Relaxed structures from a DFT study of the reaction O-GaEt2* + H2O → O-GaEt(OH)* + C2H6 (co-reactant's ligand exchange; following O-H* + GaEt3 → O-GaEt2* + C2H6; the grafted Ga is bonded to two O of the surface) on amorphous InGaZnO4 with 6.9 OH per nm²

They can include metastable forms and reference structures, such as a clean host or a free molecule. Learned potentials proposed many of the starting structures, and made any amorphous part.

A slab (C4Ga13H23In12O55Zn12), relaxed in r2SCAN+rVV10 with the first 49 atoms held:
119
Lattice="10.829 0 0 0.3179 10.7511 0 0 0 27.5" pbc="T T F"
H 6.159 1.301 6.038
H 9.985 6.903 6
O 6.706 1.677 6.732
H 1.832 8.44 6.737
O 10.09 6.826 6.95
O 8.868 9.609 7.05
H 6.772 5.285 7.134
O 2.513 8.651 7.381
H 3.297 10.146 7.561
Zn 3.717 7.121 7.902
Zn 6.086 3.032 8.03
O 6.423 4.947 7.963
O 2.601 5.678 8.016
In 7.698 0.346 8.124
Zn 0.766 6.134 8.088
Ga 9.493 8.29 8.071
O 3.888 10.652 8.162
O 5.386 7.717 8.442
O 4.489 2.702 9.114
O 0.259 7.92 9.051
O 1.716 3.176 9.243
Zn 1.709 9.127 9.236
Ga 4.83 9.322 9.173
O 7.258 2.042 9.269
In 2.622 1.39 9.402
H 9.552 5.044 9.396
O 10.501 5.272 9.447
O 8.415 7.617 9.45
O 6.345 10.305 9.376
In 3.377 4.463 9.578
In 6.727 6.307 9.645
O 9.246 10.39 9.787
O 0.994 0.127 9.881
O 3.435 8.629 10.243
In 5.629 1.426 10.6
O 8.09 4.944 10.619
O 4.987 5.459 10.582
Ga 10.218 0.599 10.681
O 9.913 2.411 10.734
Zn 8.079 2.971 10.749
In 10.23 7.105 10.838
In 7.68 9.351 10.783
In 0.573 3.853 10.89
O 3.678 0.929 11.12
O 2.184 5.177 11.183
Zn 4.381 7.155 11.381
O 6.287 7.765 11.385
O 6.467 2.804 11.964
Zn 2.419 8.978 11.968
O 0.555 8.518 11.878
O 6.58 0.077 11.976
O 1.543 2.327 12.217
O 10.411 5.546 12.201
Zn 5.677 4.58 12.287
Ga 8.691 4.985 12.438
O 9.987 0.355 12.531
O 8.75 8.315 12.456
Ga 2.933 1.218 12.851
O 3.278 7.338 12.896
Ga 7.097 7.541 13.074
Ga 10.246 9.344 13.071
O 8.913 3.309 13.176
O 7.185 5.72 13.207
In 2.263 5.443 13.294
O 3.018 10.151 13.307
In 6.551 1.286 13.596
In 10.769 2.192 13.552
O 4.249 4.639 13.638
O 4.44 1.695 13.874
O 5.988 8.473 14.176
Zn 4.092 8.586 14.163
O 0.968 4.092 14.479
O 1.557 1.287 14.746
Ga 4.768 3.298 14.75
O 10.758 9.587 14.82
O 1.295 6.622 14.86
Zn 1.832 10.158 14.949
O 6.608 2.977 14.976
Ga 8.395 3.425 14.988
O 7.399 0.049 15.06
O 9.657 2.133 15.421
H 1.849 7.259 15.35
O 9.128 5.016 15.473
Ga 6.904 9.243 15.593
Zn 9.185 0.335 15.736
O 8.274 8.037 15.709
O 2.925 8.747 15.745
Ga 0.208 5.391 15.846
In 1.63 2.763 16.14
O 3.759 3.183 16.302
Zn 10.216 8.48 16.338
Ga 8.44 6.384 16.535
H 3.513 8.964 16.485
O 5.63 9.354 16.887
H 3.954 3.799 17.02
O 10.23 6.729 16.998
O 0.991 4.412 17.201
O 10.161 10.188 17.337
O 7.002 5.799 17.426
H 5.688 10.167 17.396
H 8.706 2.153 17.707
H 6.452 6.527 17.732
H 0.415 1.142 17.907
O 1.058 1.86 17.989
H 9.627 10.224 18.135
H 8.952 4.487 18.696
H 3.326 4.85 18.716
C 8.571 2.366 18.772
H 7.497 2.485 18.948
Ga 0.476 3.583 18.86
H 3.593 3.125 19.057
C 9.362 3.603 19.194
H 8.896 1.478 19.325
C 3.307 4.084 19.5
C 1.918 4.002 20.134
H 4.087 4.345 20.221
H 9.217 3.783 20.264
H 1.671 4.952 20.618
H 1.912 3.249 20.928

A slab (C2Ga13H19In12O56Zn12), relaxed in r2SCAN+rVV10 with the first 49 atoms held:
114
Lattice="10.829 0 0 0.3179 10.7511 0 0 0 30" pbc="T T F"
H 6.159 1.301 6.038
H 9.985 6.903 6
O 6.706 1.677 6.732
H 1.832 8.44 6.737
O 10.09 6.826 6.95
O 8.868 9.609 7.05
H 6.772 5.285 7.134
O 2.513 8.651 7.381
H 3.297 10.146 7.561
Zn 3.717 7.121 7.902
Zn 6.086 3.032 8.03
O 6.423 4.947 7.963
O 2.601 5.678 8.016
In 7.698 0.346 8.124
Zn 0.766 6.134 8.088
Ga 9.493 8.29 8.071
O 3.888 10.652 8.162
O 5.386 7.717 8.442
O 4.489 2.702 9.114
O 0.259 7.92 9.051
O 1.716 3.176 9.243
Zn 1.709 9.127 9.236
Ga 4.83 9.322 9.173
O 7.258 2.042 9.269
In 2.622 1.39 9.402
H 9.552 5.044 9.396
O 10.501 5.272 9.447
O 8.415 7.617 9.45
O 6.345 10.305 9.376
In 3.377 4.463 9.578
In 6.727 6.307 9.645
O 9.246 10.39 9.787
O 0.994 0.127 9.881
O 3.435 8.629 10.243
In 5.629 1.426 10.6
O 8.09 4.944 10.619
O 4.987 5.459 10.582
Ga 10.218 0.599 10.681
O 9.913 2.411 10.734
Zn 8.079 2.971 10.749
In 10.23 7.105 10.838
In 7.68 9.351 10.783
In 0.573 3.853 10.89
O 3.678 0.929 11.12
O 2.184 5.177 11.183
Zn 4.381 7.155 11.381
O 6.287 7.765 11.385
O 6.467 2.804 11.964
Zn 2.419 8.978 11.968
O 0.564 8.495 11.897
O 6.616 0.097 11.98
O 1.556 2.318 12.186
O 10.378 5.513 12.193
Zn 5.678 4.58 12.294
O 9.993 0.332 12.524
Ga 8.675 4.923 12.517
O 8.754 8.306 12.474
Ga 2.958 1.222 12.874
O 3.308 7.34 12.905
Ga 7.092 7.526 13.052
Ga 10.249 9.328 13.077
O 7.149 5.716 13.19
O 8.844 3.244 13.284
In 2.326 5.434 13.278
O 3.066 10.133 13.289
In 10.746 2.198 13.456
In 6.663 1.377 13.572
O 4.27 4.612 13.666
O 4.494 1.672 13.875
O 6.032 8.442 14.211
Zn 4.133 8.599 14.153
O 0.993 4.116 14.421
O 1.642 1.275 14.671
Ga 4.774 3.257 14.781
O 1.378 6.631 14.838
O 10.783 9.574 14.829
Zn 1.865 10.147 14.906
O 7.486 0.079 15.001
O 6.622 2.999 15.031
O 9.133 5.171 15.209
Ga 8.465 3.404 15.258
H 1.9 7.279 15.347
O 9.857 2.108 15.377
Ga 6.9 9.341 15.578
Zn 9.255 0.349 15.683
Ga 0.19 5.432 15.687
O 2.962 8.764 15.75
O 8.232 8.153 15.953
In 1.483 2.724 16.071
O 3.636 3.198 16.291
Zn 10.227 8.531 16.394
H 3.577 9.051 16.445
Ga 8.494 6.41 16.458
O 5.554 9.654 16.769
H 3.781 3.907 16.926
O 10.28 6.743 16.929
O 0.671 4.319 17.119
H 5.552 10.573 17.052
O 8.592 3.317 17.271
O 10.145 10.251 17.375
O 7.219 5.645 17.492
H 7.952 3.934 17.673
H 0.104 0.981 17.776
O 0.546 1.847 17.861
H 6.677 6.291 17.953
H 9.508 10.24 18.095
Ga 10.282 3.396 18.196
C 10.037 3.921 20.057
H 9.37 4.788 20.065
H 1.053 5.06 20.223
H 9.513 3.119 20.584
H 1.206 3.387 20.745
C 0.536 4.25 20.739
H 0.391 4.559 21.778
